First-principles data

- intermetallic Fe$_{4}$Pt$_{2}$Pd$_{3}$ (001) (C2/m, #12), 15.3 Å slab: r²SCAN density of states within about 0.2 eV of the Fermi level 0.667 states/eV per atom, spin polarisation near the Fermi level -65.24 %, largest spin moment on one atom 3.416 μB
- Ni3Au2CuSn6 (P-31m), (10-10) surface, 18.3 Å film: r²SCAN+rVV10 work function 4.7 eV
- Au2BrI, Zn substituting for Au in a sheet, 25% Zn: LDA (remark: doubtful) work function 4.9 eV
- C15 NbCo2 (Fd-3m), Ru substituting for Co, 1 in 16: r²SCAN+rVV10 substitution energy -0.1 eV
- LaMnSi (lanthanum manganese silicide) (P4/nmm, #129): PBEsol magnetic moment 0.6 μB/atom [lab value: saturation moment per atom = 0.08 μB (PbFCl type)]
- intermetallic Ti$_{4}$In$_{5}$AgAl$_{6}$ (Fmmm, #69): MACE-MPA-0 (machine-learned potential) bulk modulus 84 GPa
- NiSbAs (110) (Pmn2$_{1}$, #31), 8.9 Å slab: HSE06 (remark: doubtful: it includes the strain energy of another functional's geometry) surface energy 0.6 J/m2
- BaAs$_{2}$P (C2/m, #12): HSE06 calculated band gap 1.0 eV
- SnZrO$_{3}$ (tin zirconium oxide) (R$\bar{3}$, #148): rVV10 hole mass (harmonic mean over directions) 0.638 m_e, shear modulus (Hill average) 23.15 GPa, Young's modulus (Hill average) 58.47 GPa, elastic constant C11 154.6 GPa, elastic constant C12 54.78 GPa
- Sc$_{2}$STe$_{2}$ (Cm, #8), two-dimensional (2D) nanosheet, 1L: PET-OMat-S+D3(BJ) (machine-learned potential) cleavage energy 0.4 J/m2
- TaRu$_{3}$Ge$_{2}$ (tantalum ruthenium germanide) (P4/mmm, #123): OFR2 density of states within about 0.2 eV of the Fermi level 0.569 states/eV per atom
- Si4PN3 (C2/m): MS-B86bl (remark: doubtful: it includes the strain energy of another functional's geometry) energy of mixing from SiN and SiP in the Pnnm structure 264.8 meV/atom